With r2SCAN on r2SCAN+rVV10 geometries, we obtain for a surface Zr atom (bonded to 6 O, and to F of the adsorbate; 1.3 Å below the adsorbate-free surface's top heavy atom; one of 2 alike) beside intact adsorbed BF3 on pristine (-111) facet of m-ZrO2 (coverage 0.75 per nm²) a Bader charge of Zr (ground state) of 2.67 e, a Bader charge of Zr (with the core hole, counting its charge) of 2.72 e and a range of the initial-state Zr 3d5/2 shifts over the like atoms (highest less lowest) of 0.10 eV.